- zinc-blende ZnS, Ni at an interstitial site: DFT (r2SCAN) distance from the Ni atom to its nearest neighbour, S (charge +2) 2.30 Å, distance from the Ni atom to its nearest neighbour, S (charge +1) 2.21 Å